Computed values

According to r2SCAN+rVV10, the GaS(1L)/Ga2S3(1L) stack (polar Ga2S3, α-In2Se3 prototype) (1×1 on 1×1 cells, the polar layer strained to fit, the polar layer's dipole away from GaS, which lies on its sixfold side) (remark: not checked against measurements) has an energy of the GaS valence-band top with respect to the polar layer's valence-band top of 0.711 eV, a valence band maximum of GaS relative to the vacuum level below the polar layer of -4.820 eV, a conduction band offset of GaS relative to the polar layer of 1.213 eV and an E_C of GaS relative to E_vac on the polar-layer side of the stack of -2.151 eV. At the HSE06 on r2SCAN geometries level, an In atom (with a share of the trapped electrons; neighbours O at 2.10, 2.25 and 2.25 Å; nearest metal Zn at 2.67 Å; 2.65 Å from the defect) at interstitial H (charge -1; as a hydroxyl; nearest metals Zn at 2.5 Å, In at 2.5 Å, In at 2.5 Å, In at 2.7 Å and Zn at 2.9 Å) in amorphous indium gallium zinc oxide with an atomic ratio of In:Ga:Zn = 4:2:3 (remark: such values missed their lab check, which had only other elements; a learned potential made the glass; it may ionize in a larger cell; metals trap two of the electrons, and in HSE06 such forms are almost never as stable as charge +1) shows a C_Q (e²qQ/h) of ¹¹⁵In of -395 MHz and an asymmetry parameter η of the electric field gradient tensor of 0.73. At the r2SCAN meta-GGA level, an O atom (bonded to 1 In, 1 Ga and 1 Zn; 2.38 Å from the defect) at an O vacancy (charge 0; the missing O was bonded to 1 In, 1 Ga and 1 Zn; nearest metals Ga at 1.4 Å, Zn at 1.5 Å, In at 2.8 Å, Ga at 3.3 Å and Zn at 3.5 Å) in amorphous indium gallium zinc oxide with an atomic ratio of In:Ga:Zn = 1:1:4 (remark: such values missed their lab check; a learned potential made the glass) shows a ¹⁷O QCC (C_Q) of 3.52 MHz and an asymmetry parameter η of the electric field gradient tensor of 0.77. At the rev-vdW-DF2 level, the reaction Ru(dmbd)(CO)3* → Ru(CH3C(CH)C(CH2)CH3)(CO)3* + H* on Ru(0001) precovered with 7.5 O per nm² (1.59 nm² cell, dmbd: 2,3-dimethylbutadiene) shows a d(C–H) at the transition state for the bond being cleaved of 1.66 Å, a TS imaginary mode frequency with a frozen slab (absolute value) of 841 cm-1, a net charge on the adsorbate at the saddle point (Bader partitioning) of -0.52 e and a ZPE difference between transition state and initial state of -0.17 eV. According to optB86b-vdW, a parallel bilayer of H-MoTe2 midway between AbA BcB and AbA CaC stacking (at +4% biaxial strain, sites lettered from the bottom, anions in capitals) (remark: not checked against measurements; sensitive to the choice of valence shells) has an energy difference ΔE with respect to the AbA BcB stacking order of 27.43 meV per unit cell and a perpendicular distance between facing atomic planes of neighbouring layers of 3.498 Å. At the HSE06 hybrid DFT level, an oxygen interstitial complexed with an oxygen interstitial (O_i–O_i) in bixbyite In2O3 (space group Ia-3, no. 206) (in its lowest form at each charge) (remark: the pair may not be bound; not checked against measurements) shows a min eig(P_ij), elastic dipole tensor, q = +2, E_F − E_VBM = 0 (positive for expansion) of 14.8 eV, a median eigenvalue of P_ij for q = +2 and E_F = E_v (positive = lattice expansion) of 17.5 eV and a maximum principal elastic dipole, charge +2, E_F − E_VBM = 0 (positive for expansion) of 26.1 eV. According to scalar-relativistic MP2, a free pair of neutral sulfur and palladium atoms (lowest electronic state found, relative to the separate atoms) (remark: not checked against measurements) has a potential energy of interaction with the atoms 2 Å apart of -2.821 eV. According to r2SCAN+rVV10, a C atom (bonded to 2 O and C, and to Al of the surface) of intact adsorbed acetic acid on bare (111)-oriented aluminum surface (coverage 0.91 per nm²) has a shortest C–O bond length of 1.36 Å, a length of the longest carbon–oxygen bond of 1.59 Å, an interatomic distance between bonded C atoms of 1.50 Å, a carbon–aluminum bond distance to the surface of 2.10 Å and a height z (z = 0 at the top heavy atom of the adsorbate-free surface) of 2.0 Å. According to ωB97M-V/C-PCM//B3LYP-D4, the cleavage of the Zr-O bond in Zr(OH)3-OSi(OH)3 (a model cluster for Zr silicate) by aqueous H3PO4 (3 further explicit waters, etchant at 1 mol/L, a path on which the metal first binds the new group) (remark: this method missed its lab check; the change with temperature is unreliable; the metal has fewer neighbors than in many solids, so may react far more easily than its film; the metal may hold too few waters; ωB97M-V's barriers on metals are below measured ones; forms with a further bridge, which can be much lower, were left out) has a log10(k_Eyring/s⁻¹) per bond at 80 °C with 1 mol/L etchant of 4.3 and a log10(k_Eyring/s⁻¹) per bond at 160 °C with 1 mol/L etchant of 5.8. According to ωB97M-V//ωB97X-D3(BJ), the NbCl4(NH3)⁻ + Cl dissociation channel of isolated NbCl5(NH3)⁻ (remark: not checked against measurements; far from the other functionals) has a dissociation energy at 0 K of 3.54 eV. At the harmonic transition-state theory on optB88-vdW//rev-vdW-DF2 level, *BBB → *B2 + *B over Mo(110) (remark: the same calculation in rev-vdW-DF2 missed its lab check on barriers; a much lower path may exist) shows a base-10 logarithm of the forward reaction rate constant in s⁻¹ at 200 °C of 0.1, a base-10 logarithm of the forward reaction rate constant in s⁻¹ at 300 °C of 2.4, a base-10 logarithm of the forward reaction rate constant in s⁻¹ at 400 °C of 4.0 and a log10 of the reverse rate constant in s⁻¹ at 300 °C, per site at unit coverages of 8.0. At the RPBE//rev-vdW-DF2 level, HCN on Al/Ni-terminated NiAl(110) with 7.5 preadsorbed Al(CH3) per nm² (0.94 nm² cell) (remark: the same calculation in rev-vdW-DF2 missed its lab check on clean surfaces; an adsorbed state may be short-lived) shows an adsorption energy E_ads (negative = bound) of 0.56 eV and a change in adsorbate binding energy from the clean surface (positive = weakened, negative = strengthened) of 0.97 eV. According to r2SCAN meta-GGA, an In atom (bonded to 6 O; 3.47 Å from the defect) at an O vacancy holding one H (charge +1; as H on metal; the missing O was bonded to 1 Ga and 2 Zn; nearest metals Ga at 1.9 Å, Zn at 2.1 Å, Zn at 2.2 Å, Zn at 3.0 Å and Ga at 3.0 Å) in InGaZnO4 in a low-density amorphous state at 5.24 g/cm³ (remark: not checked against measurements; a learned potential made the glass; includes a lasting rearrangement of the glass; without the cell's charged background, about 0.2 eV higher per unit of positive charge; with the core hole its sign may differ) has an In 1s binding energy shift in the initial-state approximation, relative to the In mean in the pristine film of 0.18 eV and an initial-state In 1s core-level binding energy shift relative to the same atom in the defect-free structure of 0.08 eV. According to DD-RSH-CAM, a ruthenium interstitial defect (Ru_i) in CuAu-ordered GaAlAs2 (space group P-4m2, no. 115) (an ordered alloy) (remark: a lower state may be missing; this method missed its lab check on levels) has a zero-phonon line for electron capture in charge state +1 of 1.33 eV, a lattice relaxation energy for electron capture by the +1 charge state of 0.23 eV, a ⟨ħω⟩ (e⁻ capture, initial q = +1) of 24 meV, a HR factor S, lower limit (e⁻ capture, charge state +1) of 9.2, a classical CC-diagram barrier to nonradiative electron trapping by a defect of charge +1 of 1.34 eV and a vertical emission energy for radiative electron capture by the +1 state of 1.10 eV. According to LAK on r2SCAN geometries, a Zn atom (neighbours O at 1.88, 1.93 and 1.98 Å; H at 1.59 Å; nearest metal Ga at 2.97 Å; 1.59 Å from the defect) at interstitial H (charge 0; as H on metal; nearest metals Zn at 1.6 Å, Zn at 1.7 Å, Zn at 2.6 Å, Zn at 2.7 Å and Ga at 3.3 Å) in amorphous gallium zinc oxide with an atomic Ga:Zn ratio of 1:5 (remark: a learned potential made the glass; the structure isn't a minimum in HSE06; this form is never the stable one in HSE06) has a s-channel spin population in the atom's projector augmented-wave sphere of 0.003 electrons, a p spin population ρ_p inside the atom's PAW sphere of 0.012 electrons and a net spin of d character in the atom's projector augmented-wave sphere of 0.072 electrons. According to ωB97M-V without VV10//ωB97X-D3(BJ), gaseous HfF4(OH2) (name: aquatetrafluorohafnium) has a molecular dipole moment of 4.89 D.